Simulation summary

Formula & Case & Method & Remark & Mean N-W ICOHP for added nitrogen bonded to 3 W [eV] & ICOBI-derived mean bond order of N–W bonds formed by added N having 3 W in the first coordination shell \\
\hline
initially bare W(110), after adsorbing 4.7 N per nm² & 0.85 nm² cell & r2SCAN+rVV10 & from a provisional projection & -5.52 & 0.77 \\